r2SCAN with half a core hole gives an O atom (neighbours Ga at 1.84 Å (which has 4 O), Ga at 1.84 Å (4 O), In at 2.16 Å (6 O); 3.86 Å from the defect) at an O vacancy (charge 0; the missing O was bonded to 1 In and 2 Ga; nearest metals Ga at 1.4 Å, In at 1.9 Å, Ga at 2.2 Å, In at 3.6 Å and Ga at 3.7 Å) in amorphous In-Ga oxide (In:Ga = 1:1) (1 eV broadening, energy scale calibrated to ZnO's measured peak) (remark: such values missed their lab check; a learned potential made the glass) an O K-edge absorption onset at a cross section of 0.25 Mb of 532.23 eV, a centre of gravity of the oxygen K-edge X-ray absorption spectrum over 528–548 eV of 539.39 eV, a photon energy of the 1st of 4 absorption maxima at the oxygen K edge of 534.0 eV, an absorption peak position E_peak at the O K edge (peak 2 of 4) of 537.5 eV, an O K-edge XANES peak position (peak 3 of 4) of 541.8 eV and a X-ray absorption peak energy E_p (O K edge, 4th of 4 peaks) of 546.2 eV.

rev-vdW-DF2 gives the reaction CH3N* → CH3* + N* on Al-terminated D023-ZrAl3(110) a breaking C-N bond distance at the TS of 2.13 angstrom, a magnitude of the imaginary frequency at the transition state in the rigid-slab approximation of 516 cm^-1, a q_ads(TS), net Bader charge of -2.01 e and a ZPVE correction to the forward barrier height of -0.13 eV.

binary-encounter-Bethe (BEB) theory on G0W0 levels//ωB97X-D3(BJ) gives gaseous In(OiPr) (name: isopropoxoindium) (remark: not checked against measurements) a total electron-impact ionization cross section at 70 eV of 15.4 Å², a total electron-impact ionization cross section at 100 eV of 15.1 Å², a total electron-impact ionization cross section at 200 eV of 12.3 Å², a total electron-impact ionization cross section at 500 eV of 7.43 Å² and a total electron-impact ionization cross section at 1000 eV of 4.57 Å².

HSE06 gives the Ta_Hf–Sn_Hf complex in monoclinic HfO₂ (P2₁/c) (total magnetic moment 0 μB for q = -1 and 1 μB for q = -2, metastable configuration at q = -1) (remark: such barriers missed their lab check, and real ones can be far lower) a height of the crossing point above the initial-state minimum in the configuration coordinate diagram, electron capture at q = -1 of 0.00 eV and a Marcus barrier for conduction-band electron capture by the -1 charge state of 0.00 eV.